First-principles data

crystal & symmetry & system & functional & result \\
\hline
Ge$_{3}$C & P3m1, no. 156 & (11-20)-oriented surface, film 5.4 angstroms in thickness & PET-OMAD-S (machine-learned potential) & surface energy per unit area 0.70 J m⁻² \\
SrAgCoAs$_{2}$ & P4/nmm, no. 129 & (100)-oriented surface, film 4.4 angstroms in thickness & DFT-PBE & average nearest-neighbor distance 2.551 Å; z$_{max}$ − z$_{min}$ of the slab's atomic positions 2.894 Å; shortest interatomic distance d$_{min}$ 2.282 Å \\
Ga2AlP3 & Imm2 & (010) surface, 5.8 Å film & DFT-PBE & surface energy per unit area 0.79 J m⁻² \\
TaSnSe$_{4}$ & P2/m, no. 10 & 2D sheet, 1 layer thick & optB88-vdW & DOS near E$_{F}$ (about ±0.2 eV) 0.449 states/eV per atom \\